formula; symmetry; case; functional; remark; isotropic ¹³⁷Ba hyperfine coupling a [MHz]; anisotropic ¹³⁷Ba hyperfine parameter b (A∥ = a + 2b) [MHz]
monoclinic HfO2; P21/c; complex formed by Hf-site Ba and Hf-site W, charge -2, spin 1, about C1 symmetry, nucleus: Ba with 8 O at 2.35 to 3.34 Å, part of the defect, 3.38 Å from the atom with the most spin; r2SCAN on HSE06 geometries; the isotropic part lacks core polarization; 2.86; 0.43